With HISS, we obtain for a Si dangling bond (backed by three O) with B in place of the Si near the interface of SiO2 on Si(001) (3.1 Å into the amorphous SiO2 from interface 1) (remark: one site in one model; shallow levels aren't counted) a charge state of lowest formation energy over the whole Si band gap of 0.00 e.